Computed values

Compound; Space group; System; observed; Method; Remark; Result
rhombohedral chromium tribromide; -; 2D slab, 1L; -; DFT-HSE06; -; electron affinity 4.5 eV
beta-tin nitride; -; (0001) surface plane, slab thickness = 5.2 Å; -; PET-OMAD-S+D3(BJ) (machine-learned potential); -; surface energy 2.0 J m-2
WMoC; I-4m2; neutral C vacancy (VC) (next to 4 Mo and 2 W), supercell size: 30 atoms; -; DFT-r2SCAN; -; "avg. 1NN radial relaxation around the defect (+ outward, − inward) -0.045 angstrom; largest atomic shift in the host crystal 0.163 angstrom"
tungsten (W); -; (111) surface plane, slab thickness = 10.1 Å; W (Im-3m): mean surface energy 2.8 J/m² (solid-vapor surface); MEAM (force field); -; surface energy 4.0 J m-2
bcc tantalum; -; (001) surface plane, slab thickness = 16.4 Å; -; DFT-PBEsol; -; DOS near EF (about ±0.2 eV) 1.100 states/eV per atom
CaCl2; Fm-3m; (110) surface, 9.4 Å film; -; DFT-PBEsol; -; electron affinity 1.7 eV
sphalerite-type cadmium selenide; -; -; "CdSe (F-43m): Young's modulus 53 GPa (film, on GaSb (211)B substrate, nanoindentation); CdSe (P63mc): shear modulus 15 GPa (polycrystal, 298 K), Poisson's ratio 0.37"; DFT-PBE; -; "isotropic shear modulus μ (Hill approximation) 14.03 GPa; Young's modulus E in the Hill approximation 38.14 GPa; C11 56.12 GPa; C12 39.79 GPa; C44 20.15 GPa; Poisson's ratio νH in the Hill approximation 0.359"
Co2AlSi2; P-3m1; -; -; DFT-PBEsol; -; volume per atom 12 A^3/atom
Li2AgAuO2; Fmmm; neutral Au vacancy (VAu), supercell size: 36 atoms; -; DFT-r2SCAN; -; "calculated maximum bandgap in the neighbourhood of the Fermi energy 1.866 eV; calculated occupied-unoccupied gap 0.000 eV"
CdZnCl4; P2/m; 2D slab, 3-layer stack; -; PBE+D3(BJ); -; electron affinity 4.0 eV
Ga2AlAs3; P3m1; Se incorporated on the As sublattice (SeAs) (next to 3 Al and 1 Ga), sublattice concentration 1/12; -; MACE-MPA-0 (machine-learned potential); -; energy of substitution -0.2 eV
GaAl3As4; R3m; (11-20) surface plane, slab thickness = 10.0 Å; -; PBE+D3; doubtful: it includes the strain energy of another functional's geometry; surface energy 0.9 J m-2
InGaAlAs3; P3m1; (11-20) surface plane, slab thickness = 6.2 Å; -; HSE06@PBE; -; electron affinity 4.5 eV
TiTaSi4; Amm2; neutral Ti on the Si site (TiSi) (site 3 of 4), supercell size: 30 atoms; -; rev-vdW-DF2; -; DOS near EF (about ±0.4 eV) 0.420 states/eV per atom
Cd3HgSeTe3; Cm; -; -; DFT-r2SCAN; -; "hole effective mass mh* harmonically averaged over directions 0.174 mₑ; excess enthalpy over a mechanical mixture of Cm Cd4SeTe3 and Cm Hg4SeTe3 2.720 meV/atom"
Ta2ZrN3; P-62m; (10-10) surface plane, slab thickness = 13.7 Å; -; PET-OMAD-S (machine-learned potential); -; surface energy 2.9 J m-2